HSE run on Hf3Rh2PdAl3 (P-62m), (10-10) slab, 12.3-Å-thick slab finished: DOS within ~0.2 eV of E_F = 0.503 states/eV per atom
r²SCAN run on Ta3Ga2N (P4132), (001) slab, 3.5-Å-thick slab finished: DOS within ~0.2 eV of E_F = 0.607 states/eV per atom
MS-PBEl run on Si3C (Cmcm), (001) slab, 5.0-Å-thick slab finished: DOS within ~0.2 eV of E_F = 0.396 states/eV per atom
HSE run on L12 Pt3Sn (Pm-3m), (311) slab, 7.2-Å-thick slab finished: DOS within ~0.2 eV of E_F = 0.483 states/eV per atom